Relaxed structures from a DFT study of interstitial Fe at the 30° Shockley partial in Ge (Fd-3m)

They can include metastable forms and reference structures, such as a clean host or a free molecule. Learned potentials proposed many of the starting structures, and made any amorphous part.

The defect in the dipole's cell (FeGe576, charge -2, net moment 2 μB), relaxed in r2SCAN:
577
Lattice="21.4749 -19.7064 0.976 20.3655 19.7064 -0.8394 0 0 16.0607" pbc="T T T"
Ge 12.51 9.425 -0.342
Ge 28.773 10.246 -0.275
Ge 17.223 6.147 -0.165
Ge 26.499 6.955 -0.184
Ge 19.522 9.42 -0.151
Ge 26.472 9.406 -0.195
Ge 14.848 10.246 -0.218
Ge 14.866 12.718 -0.199
Ge 21.948 2.858 -0.053
Ge 17.28 3.688 -0.095
Ge 24.252 3.68 -0.078
Ge 24.192 6.135 -0.134
Ge 19.546 6.961 -0.135
Ge 21.843 10.235 -0.146
Ge 21.846 12.694 -0.116
Ge 17.207 13.533 -0.127
Ge 24.163 13.513 -0.142
Ge 24.2 15.97 -0.075
Ge 17.259 15.998 -0.043
Ge 19.605 16.814 -0.023
Ge 19.749 -0.417 0.086
Ge 15.199 0.404 0.073
Ge 22.049 0.402 0.063
Ge 12.934 -0.431 0.155
Ge 12.968 -2.902 0.288
Ge 26.894 -2.867 0.258
Ge 29.3 -6.986 0.417
Ge 31.643 -3.678 0.438
Ge 10.745 -6.305 0.463
Ge 31.622 -6.148 0.523
Ge 10.739 -3.898 0.461
Ge 8.409 -7.028 0.587
Ge 6.138 -2.897 0.704
Ge 33.959 -2.795 0.725
Ge 6.201 -0.411 0.88
Ge 3.945 0.426 0.979
Ge 41.28 -0.42 1.12
Ge 38.992 0.409 1.183
Ge 4.229 2.885 1.205
Ge 6.599 3.685 1.283
Fe 34.345 -0.514 1.444
Ge 6.646 6.153 1.368
Ge 34.571 3.752 1.519
Ge 34.582 6.188 1.549
Ge 8.995 6.941 1.579
Ge 11.347 10.274 1.639
Ge 13.711 6.138 1.744
Ge 29.968 6.994 1.678
Ge 29.945 9.435 1.698
Ge 9.6 -0.654 1.796
Ge 11.435 2.81 1.754
Ge 32.286 2.906 1.768
Ge 13.755 3.671 1.831
Ge 27.674 6.142 1.809
Ge 16.04 6.963 1.826
Ge 16.025 9.428 1.801
Ge 25.314 10.224 1.82
Ge 25.31 12.675 1.845
Ge 18.46 2.862 1.937
Ge 25.428 2.86 1.929
Ge 20.774 3.68 1.942
Ge 27.726 3.686 1.867
Ge 20.714 6.137 1.882
Ge 23.028 6.953 1.872
Ge 23.001 9.408 1.858
Ge 18.354 10.244 1.852
Ge 18.365 12.707 1.881
Ge 20.694 13.522 1.901
Ge 25.564 0.403 2.02
Ge 20.744 15.982 1.975
Ge 23.069 16.807 1.957
Ge 16.288 -0.421 2.133
Ge 23.261 -0.418 2.06
Ge 30.158 -0.347 2.059
Ge 11.749 0.382 2.135
Ge 18.587 0.407 2.09
Ge 18.758 -16.819 2.198
Ge 21.079 -15.988 2.178
Ge 21.07 -3.69 2.207
Ge 16.42 -2.878 2.225
Ge 23.383 -2.873 2.209
Ge 21.136 -13.528 2.252
Ge 16.521 -12.691 2.313
Ge 23.461 -12.71 2.265
Ge 16.524 -10.242 2.337
Ge 23.479 -10.248 2.296
Ge 18.834 -9.42 2.294
Ge 25.807 -9.434 2.341
Ge 18.812 -6.966 2.28
Ge 25.799 -6.968 2.32
Ge 14.171 -6.168 2.348
Ge 21.125 -6.147 2.267
Ge 14.128 -3.714 2.292
Ge 28.101 -3.675 2.309
Ge 28.126 -6.144 2.397
Ge 9.58 -3.012 2.435
Ge 30.417 -2.8 2.366
Ge 32.406 0.532 2.421
Ge 30.491 -10.279 2.506
Ge 11.896 -9.467 2.461
Ge 11.88 -7.027 2.482
Ge 32.838 -6.947 2.562
Ge 7.253 -6.22 2.613
Ge 7.275 -3.78 2.656
Ge 35.171 -6.094 2.75
Ge 35.199 -3.59 2.791
Ge 7.578 0.373 2.803
Ge 37.583 -2.839 2.94
Ge 2.83 -0.426 2.981
Ge 0.548 0.416 3.042
Ge 37.83 -0.375 3.191
Ge 35.566 0.5 3.203
Ge 7.8 2.822 3.271
Ge 35.719 2.93 3.498
Ge 10.176 6.081 3.622
Ge 33.43 7.006 3.574
Ge 10.172 3.584 3.686
Ge 31.114 3.865 3.698
Ge 31.096 6.272 3.703
Ge 12.512 6.941 3.724
Ge 12.514 9.426 3.674
Ge 28.789 10.232 3.734
Ge 17.218 6.14 3.85
Ge 26.51 6.961 3.823
Ge 26.478 9.413 3.816
Ge 14.846 10.264 3.788
Ge 14.857 12.745 3.795
Ge 14.951 2.853 3.883
Ge 28.881 2.882 3.88
Ge 17.273 3.679 3.922
Ge 24.259 3.679 3.932
Ge 24.202 6.136 3.877
Ge 19.541 6.958 3.879
Ge 19.522 9.418 3.861
Ge 21.844 10.236 3.868
Ge 21.855 12.696 3.895
Ge 17.202 13.54 3.886
Ge 24.175 13.514 3.87
Ge 24.222 15.973 3.933
Ge 28.915 0.411 4.018
Ge 21.955 2.86 3.959
Ge 17.252 16.006 3.96
Ge 19.598 16.815 3.998
Ge 19.797 -0.415 4.087
Ge 26.649 -0.414 4.088
Ge 15.074 0.401 4.121
Ge 22.095 0.405 4.063
Ge 22.217 -16.817 4.176
Ge 17.648 -15.958 4.237
Ge 24.557 -15.988 4.198
Ge 17.594 -3.697 4.232
Ge 24.565 -3.694 4.241
Ge 19.897 -2.871 4.203
Ge 12.767 -0.457 4.233
Ge 17.679 -13.51 4.3
Ge 24.619 -13.526 4.276
Ge 19.99 -12.692 4.269
Ge 26.958 -12.714 4.341
Ge 19.997 -10.237 4.299
Ge 22.314 -9.422 4.3
Ge 15.343 -6.975 4.344
Ge 22.294 -6.965 4.285
Ge 17.649 -6.151 4.288
Ge 24.614 -6.152 4.311
Ge 12.97 -2.905 4.309
Ge 26.881 -2.864 4.275
Ge 13.065 -10.27 4.438
Ge 26.987 -10.243 4.363
Ge 15.364 -9.425 4.353
Ge 29.338 -6.941 4.432
Ge 31.693 -3.572 4.448
Ge 29.325 -9.426 4.484
Ge 10.698 -6.176 4.486
Ge 31.674 -6.072 4.526
Ge 10.682 -3.713 4.492
Ge 8.405 -7.026 4.601
Ge 6.182 -2.927 4.709
Ge 34.083 -2.795 4.846
Ge 6.401 -0.46 4.826
Ge 4.101 0.406 4.943
Ge 32.315 0.628 4.998
Ge 41.231 -0.42 5.176
Ge 38.948 0.42 5.24
Ge 4.255 2.876 5.208
Ge 34.495 -0.37 5.251
Ge 6.616 3.678 5.277
Ge 6.658 6.15 5.372
Ge 34.581 3.797 5.506
Ge 32.29 2.989 5.625
Ge 34.585 6.225 5.569
Ge 9.003 6.942 5.588
Ge 11.346 10.282 5.649
Ge 29.953 7.018 5.741
Ge 29.94 9.452 5.741
Ge 11.405 2.791 5.782
Ge 13.702 6.124 5.763
Ge 27.662 6.154 5.832
Ge 16.033 6.957 5.837
Ge 16.022 9.426 5.805
Ge 25.313 10.222 5.835
Ge 18.466 2.862 5.947
Ge 13.739 3.652 5.851
Ge 27.709 3.7 5.876
Ge 20.717 6.137 5.892
Ge 23.03 6.953 5.882
Ge 23.001 9.407 5.871
Ge 18.355 10.239 5.862
Ge 18.37 12.704 5.886
Ge 25.305 12.671 5.866
Ge 20.701 13.52 5.91
Ge 30.266 -0.36 5.962
Ge 25.416 2.866 5.954
Ge 20.776 3.681 5.954
Ge 20.757 15.98 5.98
Ge 23.085 16.808 5.963
Ge 16.325 -0.423 6.098
Ge 23.222 -0.418 6.11
Ge 18.615 0.407 6.071
Ge 25.511 0.409 6.085
Ge 18.758 -16.813 6.226
Ge 21.08 -15.983 6.203
Ge 21.066 -3.69 6.225
Ge 16.424 -2.878 6.231
Ge 23.377 -2.873 6.227
Ge 21.134 -13.524 6.27
Ge 16.529 -12.681 6.322
Ge 23.459 -12.702 6.284
Ge 23.482 -10.24 6.312
Ge 18.836 -9.417 6.312
Ge 18.81 -6.964 6.301
Ge 25.807 -6.959 6.334
Ge 21.122 -6.146 6.286
Ge 14.133 -3.716 6.313
Ge 28.107 -3.659 6.321
Ge 11.575 0.355 6.258
Ge 16.525 -10.234 6.352
Ge 11.894 -9.465 6.449
Ge 25.812 -9.424 6.359
Ge 11.884 -7.029 6.446
Ge 14.176 -6.169 6.356
Ge 28.138 -6.131 6.408
Ge 30.439 -2.8 6.387
Ge 30.495 -10.277 6.52
Ge 32.836 -6.935 6.578
Ge 7.246 -6.227 6.634
Ge 9.548 -3.002 6.584
Ge 7.253 -3.79 6.704
Ge 35.181 -6.138 6.787
Ge 35.218 -3.664 6.866
Ge 2.906 -0.425 6.938
Ge 7.394 0.41 6.928
Ge 37.583 -2.87 6.964
Ge 0.622 0.416 7.01
Ge 37.75 -0.4 7.237
Ge 9.531 -0.65 7.26
Ge 7.765 2.845 7.305
Ge 35.447 0.452 7.366
Ge 35.656 2.917 7.491
Ge 10.168 6.085 7.641
Ge 33.427 7.021 7.596
Ge 10.154 3.59 7.707
Ge 31.156 3.72 7.698
Ge 31.131 6.175 7.708
Ge 12.506 6.941 7.737
Ge 12.513 9.426 7.685
Ge 26.495 6.962 7.843
Ge 26.47 9.411 7.834
Ge 14.853 10.241 7.803
Ge 28.77 10.251 7.755
Ge 14.875 12.713 7.819
Ge 14.967 2.851 7.894
Ge 28.872 2.893 7.882
Ge 17.281 3.686 7.932
Ge 17.226 6.144 7.859
Ge 24.189 6.138 7.895
Ge 19.547 6.96 7.892
Ge 19.524 9.419 7.874
Ge 21.845 10.234 7.883
Ge 21.849 12.693 7.912
Ge 17.216 13.524 7.897
Ge 24.166 13.511 7.888
Ge 29.061 0.441 7.969
Ge 21.943 2.86 7.978
Ge 24.247 3.684 7.952
Ge 17.275 15.986 7.976
Ge 24.204 15.969 7.955
Ge 19.618 16.81 8.006
Ge 19.743 -0.416 8.116
Ge 26.756 -0.407 8.067
Ge 15.201 0.403 8.102
Ge 22.04 0.404 8.093
Ge 22.238 -16.817 8.184
Ge 24.575 -15.99 8.203
Ge 17.584 -3.693 8.249
Ge 19.886 -2.871 8.219
Ge 12.936 -0.431 8.184
Ge 17.615 -15.981 8.254
Ge 17.66 -13.523 8.318
Ge 24.627 -13.528 8.284
Ge 19.978 -12.704 8.287
Ge 19.993 -10.245 8.314
Ge 22.313 -9.425 8.316
Ge 22.298 -6.965 8.299
Ge 17.637 -6.149 8.306
Ge 24.621 -6.147 8.325
Ge 24.569 -3.687 8.254
Ge 12.969 -2.902 8.318
Ge 26.891 -2.862 8.29
Ge 26.967 -12.722 8.35
Ge 26.988 -10.249 8.377
Ge 15.358 -9.428 8.371
Ge 15.331 -6.978 8.363
Ge 29.33 -6.944 8.45
Ge 13.046 -10.242 8.459
Ge 29.325 -9.429 8.498
Ge 10.746 -6.305 8.495
Ge 10.74 -3.899 8.492
Ge 31.665 -3.585 8.486
Ge 8.408 -7.025 8.618
Ge 31.665 -6.083 8.55
Ge 6.141 -2.899 8.734
Ge 34.042 -2.828 8.882
Ge 6.208 -0.413 8.91
Ge 3.954 0.426 9.009
Ge 41.301 -0.424 9.142
Ge 39.017 0.415 9.202
Ge 4.235 2.885 9.236
Ge 6.603 3.686 9.313
Ge 34.272 -0.382 9.368
Ge 6.648 6.153 9.398
Ge 34.567 3.768 9.543
Ge 34.581 6.206 9.581
Ge 8.996 6.94 9.607
Ge 32.256 3.012 9.747
Ge 29.957 7.012 9.717
Ge 29.94 9.449 9.735
Ge 11.346 10.27 9.664
Ge 9.602 -0.656 9.827
Ge 11.436 2.808 9.783
Ge 13.713 6.134 9.771
Ge 27.665 6.155 9.84
Ge 16.042 6.955 9.85
Ge 16.029 9.417 9.822
Ge 13.756 3.669 9.859
Ge 27.714 3.703 9.896
Ge 20.713 6.138 9.912
Ge 23.027 6.954 9.904
Ge 23 9.409 9.889
Ge 18.357 10.238 9.879
Ge 25.313 10.226 9.853
Ge 18.37 12.7 9.909
Ge 25.31 12.676 9.877
Ge 20.698 13.518 9.93
Ge 18.459 2.863 9.967
Ge 25.421 2.866 9.96
Ge 20.772 3.681 9.974
Ge 20.748 15.977 10.007
Ge 23.073 16.805 9.987
Ge 23.246 -0.416 10.091
Ge 30.09 -0.379 10.061
Ge 18.585 0.408 10.122
Ge 25.544 0.408 10.053
Ge 18.764 -16.818 10.23
Ge 21.086 -15.989 10.207
Ge 21.065 -3.69 10.236
Ge 23.375 -2.872 10.238
Ge 16.287 -0.42 10.165
Ge 11.751 0.381 10.165
Ge 21.137 -13.529 10.281
Ge 16.523 -12.689 10.344
Ge 23.463 -12.71 10.295
Ge 23.48 -10.247 10.326
Ge 18.833 -9.421 10.325
Ge 18.81 -6.966 10.31
Ge 25.799 -6.967 10.35
Ge 21.123 -6.147 10.297
Ge 14.127 -3.712 10.324
Ge 28.087 -3.674 10.343
Ge 16.42 -2.876 10.256
Ge 16.522 -10.239 10.367
Ge 25.809 -9.432 10.372
Ge 14.17 -6.166 10.38
Ge 28.128 -6.142 10.43
Ge 30.408 -2.811 10.426
Ge 32.254 0.654 10.352
Ge 30.492 -10.28 10.536
Ge 11.894 -9.461 10.499
Ge 11.879 -7.023 10.517
Ge 9.581 -3.012 10.466
Ge 32.84 -6.95 10.594
Ge 7.253 -6.221 10.647
Ge 7.276 -3.781 10.689
Ge 35.19 -6.162 10.793
Ge 7.58 0.371 10.835
Ge 35.229 -3.695 10.874
Ge 37.602 -2.894 10.97
Ge 2.837 -0.429 11.007
Ge 0.556 0.413 11.069
Ge 37.893 -0.434 11.198
Ge 35.63 0.388 11.3
Ge 7.801 2.82 11.302
Ge 35.695 2.873 11.495
Ge 33.433 6.999 11.615
Ge 10.172 3.581 11.715
Ge 31.108 3.87 11.74
Ge 10.175 6.076 11.652
Ge 31.094 6.278 11.732
Ge 12.512 9.416 11.701
Ge 12.51 6.934 11.751
Ge 14.852 10.229 11.815
Ge 28.789 10.231 11.775
Ge 14.869 12.694 11.835
Ge 14.95 2.854 11.914
Ge 28.871 2.887 11.898
Ge 17.217 6.141 11.881
Ge 24.201 6.137 11.91
Ge 19.54 6.958 11.911
Ge 26.508 6.964 11.859
Ge 19.52 9.418 11.893
Ge 26.477 9.415 11.85
Ge 21.843 10.235 11.9
Ge 21.854 12.695 11.928
Ge 17.206 13.516 11.919
Ge 24.174 13.513 11.902
Ge 21.954 2.862 11.992
Ge 17.273 3.68 11.953
Ge 24.259 3.681 11.968
Ge 17.254 15.978 12.009
Ge 24.221 15.973 11.967
Ge 19.595 16.806 12.028
Ge 19.793 -0.414 12.119
Ge 26.645 -0.411 12.106
Ge 22.091 0.406 12.098
Ge 28.913 0.421 12.054
Ge 22.219 -16.82 12.206
Ge 24.558 -15.99 12.227
Ge 19.895 -2.871 12.234
Ge 15.074 0.401 12.153
Ge 17.632 -15.988 12.265
Ge 17.667 -13.53 12.331
Ge 24.618 -13.529 12.306
Ge 19.981 -12.707 12.299
Ge 19.99 -10.248 12.328
Ge 22.309 -9.429 12.33
Ge 22.29 -6.97 12.314
Ge 17.648 -6.151 12.319
Ge 24.61 -6.155 12.34
Ge 17.593 -3.697 12.263
Ge 24.554 -3.695 12.267
Ge 12.97 -2.904 12.341
Ge 26.865 -2.862 12.306
Ge 12.767 -0.456 12.264
Ge 26.957 -12.718 12.371
Ge 26.984 -10.248 12.394
Ge 15.364 -9.425 12.385
Ge 15.343 -6.975 12.375
Ge 13.067 -10.274 12.472
Ge 29.322 -9.433 12.514
Ge 29.333 -6.949 12.464
Ge 10.697 -6.174 12.52
Ge 10.681 -3.711 12.525
Ge 31.689 -3.597 12.497
Ge 8.404 -7.026 12.638
Ge 31.671 -6.094 12.562
Ge 6.182 -2.927 12.741
Ge 34.079 -2.843 12.879
Ge 6.399 -0.46 12.858
Ge 32.346 0.602 12.902
Ge 4.097 0.404 12.975
Ge 41.23 -0.427 13.196
Ge 4.252 2.873 13.239
Ge 34.511 -0.423 13.333
Ge 38.948 0.408 13.272
Ge 6.613 3.674 13.307
Ge 6.654 6.143 13.402
Ge 34.598 3.738 13.546
Ge 32.298 2.949 13.64
Ge 34.592 6.182 13.595
Ge 8.999 6.933 13.617
Ge 11.34 10.262 13.677
Ge 11.403 2.792 13.814
Ge 13.7 6.124 13.795
Ge 29.964 6.997 13.787
Ge 16.021 9.422 13.846
Ge 29.945 9.438 13.777
Ge 13.737 3.652 13.882
Ge 27.718 3.697 13.911
Ge 20.716 6.138 13.925
Ge 27.665 6.15 13.864
Ge 16.032 6.955 13.872
Ge 23.029 6.953 13.916
Ge 22.999 9.407 13.903
Ge 18.353 10.238 13.898
Ge 25.311 10.221 13.869
Ge 18.368 12.701 13.927
Ge 25.304 12.671 13.899
Ge 20.698 13.519 13.943
Ge 30.31 -0.38 13.971
Ge 18.465 2.863 13.98
Ge 25.423 2.862 13.985
Ge 20.777 3.681 13.986
Ge 20.751 15.979 14.016
Ge 23.079 16.807 13.994
Ge 16.325 -0.422 14.13
Ge 23.229 -0.419 14.138
Ge 18.614 0.408 14.104
Ge 25.522 0.405 14.116
Ge 21.072 -15.99 14.229
Ge 18.749 -16.822 14.26
Ge 21.129 -13.53 14.301
Ge 23.454 -12.707 14.314
Ge 23.476 -10.246 14.342
Ge 18.833 -9.423 14.342
Ge 18.809 -6.968 14.33
Ge 21.121 -6.149 14.316
Ge 14.134 -3.716 14.345
Ge 21.065 -3.692 14.255
Ge 28.094 -3.666 14.34
Ge 16.425 -2.878 14.262
Ge 23.376 -2.875 14.259
Ge 11.573 0.356 14.288
Ge 16.527 -12.693 14.355
Ge 16.523 -10.243 14.381
Ge 25.806 -9.432 14.388
Ge 25.8 -6.966 14.363
Ge 14.176 -6.17 14.388
Ge 28.128 -6.14 14.438
Ge 30.43 -2.83 14.43
Ge 11.896 -9.469 14.481
Ge 11.884 -7.031 14.476
Ge 30.488 -10.289 14.55
Ge 32.827 -6.965 14.616
Ge 9.546 -3.001 14.616
Ge 7.245 -6.226 14.668
Ge 7.252 -3.789 14.737
Ge 35.181 -6.19 14.807
Ge 35.204 -3.739 14.892
Ge 37.564 -2.892 14.994
Ge 2.892 -0.424 14.968
Ge 0.603 0.411 15.044
Ge 7.391 0.411 14.96
Ge 9.528 -0.648 15.291
Ge 37.746 -0.421 15.252
Ge 7.763 2.845 15.336
Ge 35.667 2.853 15.539
Ge 35.445 0.373 15.582
Ge 33.436 7 15.622
Ge 10.153 3.59 15.738
Ge 10.165 6.084 15.673
Ge 31.152 6.122 15.742
Ge 31.193 3.648 15.761
Ge 12.504 6.941 15.77
Ge 32.801 -0.526 15.907
Ge 14.965 2.853 15.926
Ge 28.887 2.875 15.91
Ge 29.099 0.426 16.005
Ge 26.782 -0.412 16.091
Ge 22.227 -16.822 16.215
Ge 24.564 -15.998 16.231
Ge 17.602 -15.984 16.286
Ge 24.618 -13.538 16.314
Ge 19.977 -12.703 16.318
Ge 19.994 -10.245 16.345
Ge 22.312 -9.425 16.347
Ge 22.299 -6.966 16.329
Ge 17.637 -6.152 16.336
Ge 17.586 -3.695 16.28
Ge 24.572 -3.688 16.284
Ge 19.889 -2.873 16.251
Ge 17.662 -13.528 16.35
Ge 26.955 -12.737 16.38
Ge 26.973 -10.269 16.407
Ge 15.359 -9.434 16.401
Ge 15.332 -6.983 16.392
Ge 24.62 -6.149 16.355
Ge 13.049 -10.258 16.482
Ge 29.304 -9.458 16.527
